Relaxed structures from a DFT study of Cl on O's site next to Cl on O's site in Cu2O (Pn-3m)

They can include metastable forms, forms that only their symmetry keeps from distorting, and reference structures, such as a clean host or a free molecule. Many lattices were held, and may come from another functional. Learned potentials proposed many of the starting structures, and made any amorphous part.

A supercell with the defect (2 Cl, 80 Cu and 38 O atoms, charge -2), relaxed in r2SCAN:
120
Lattice="-8.494 4.247 8.494 8.494 -8.494 4.247 8.494 4.247 8.494" pbc="T T T"
Cl 2.22 -1.827 2.653
Cu 6.332 -6.323 4.245
Cu 4.233 -4.239 4.308
Cu 0.082 0.004 4.262
Cu -2.091 2.067 4.274
Cu 2.24 -2.177 4.976
Cl 3.831 -0.712 5.146
O 5.528 1.475 5.181
O 1.23 1.052 5.279
O 5.353 -3.238 5.384
O -3.226 1.098 5.358
Cu 6.417 0.229 6.211
Cu 8.379 -2.194 6.26
Cu 0.083 2.038 6.324
Cu 4.377 2.353 6.305
Cu 8.605 -6.469 6.395
Cu 6.421 -4.35 6.362
Cu -2.139 0.018 6.387
Cu -4.2 2.192 6.497
Cu 1.942 -0.043 6.701
Cu 4.174 -2.486 6.777
O 7.124 -1.193 7.168
O 7.485 -5.421 7.418
O -1.034 3.009 7.422
O 3.162 3.154 7.442
O 7.478 3.27 7.401
O -1.076 -1.04 7.461
O -5.112 3.275 7.675
O 3.017 -1.232 7.793
Cu 8.263 -0.158 8.165
Cu 10.8 -6.38 8.398
Cu 8.552 -4.333 8.447
Cu 6.222 -2.192 8.428
Cu 6.371 2.182 8.415
Cu 10.674 -2.105 8.458
Cu -0.03 0.052 8.526
Cu 2.083 2.08 8.496
Cu -8.396 4.217 8.54
Cu -0.072 4.213 8.464
Cu 4.247 4.223 8.494
Cu 4.278 -4.302 8.595
Cu -2.201 2.163 8.588
Cu 4.109 -0.061 8.662
Cu 1.99 -2.263 8.86
O 9.367 0.894 9.143
O 9.604 -3.229 9.469
O 5.254 1.133 9.462
O 0.962 1.146 9.641
O 5.332 -3.222 9.67
O -3.377 1.298 9.728
O 0.944 -3.365 9.876
Cu 10.435 -0.123 10.334
Cu 8.314 1.98 10.315
Cu -2.12 4.646 10.252
Cu 8.519 -2.117 10.472
Cu 6.371 0.058 10.47
Cu -3.951 2.992 10.492
Cu -5.613 4.688 10.469
Cu 10.637 -4.282 10.575
Cu 12.67 -1.976 10.624
Cu -0.145 2.244 10.632
Cu 4.219 2.162 10.586
Cu 2.144 4.235 10.569
Cu 6.463 4.217 10.602
Cu 6.386 -4.294 10.742
Cu -0.105 -2.124 10.749
Cu 2.023 0.055 10.683
Cu -2.265 0.186 10.686
Cu 4.278 -2.16 10.773
Cu 2.198 -4.3 10.862
O 7.401 -1.071 11.484
O 11.586 -0.871 11.629
O 7.579 3.159 11.618
O -1.274 3.344 11.574
O 3.128 -1.018 11.688
O -1.168 -0.937 11.67
O 3.172 3.198 11.696
Cu -3.825 4.875 12.033
Cu 10.64 -2.084 12.637
Cu -0.1 4.261 12.647
Cu 6.374 -2.223 12.691
Cu 8.422 -0.086 12.651
Cu -0.024 0.04 12.745
Cu 4.26 -0.007 12.743
Cu -2.154 2.13 12.715
Cu 6.417 2.189 12.656
Cu 4.587 -3.893 12.819
Cu 2.191 -2.142 12.81
Cu 2.111 2.124 12.755
Cu 4.225 4.263 12.777
Cu 2.136 6.293 12.755
O 9.637 -3.243 13.657
O 5.291 1.182 13.71
O 13.847 -3.233 13.8
O 1.105 1.02 13.836
O 1.011 5.24 13.754
O 1.207 -3.285 13.877
O 9.391 0.84 13.913
Cu 4.642 -2.063 14.437
Cu 8.489 -2.164 14.641
Cu 6.375 0.031 14.673
Cu 2.13 4.248 14.842
Cu 0.003 6.386 14.823
Cu 12.787 -2.184 14.89
Cu 2.239 -0.021 14.856
Cu 8.433 2.058 14.921
Cu 4.279 2.216 14.851
Cu 10.593 -0.121 14.95
O 7.645 -0.872 15.676
O 3.408 -1.074 15.796
O 11.739 -1.138 15.995
O 3.248 3.276 15.951
Cu 6.564 -1.841 16.773
Cu 2.087 6.302 16.782
Cu 4.28 0.077 16.934
Cu 8.548 -0.01 17.028
Cu 6.322 2.198 17.035
Cu 4.184 4.424 17.08
O 5.24 1.159 18.098
Cu 6.366 0.11 19.136
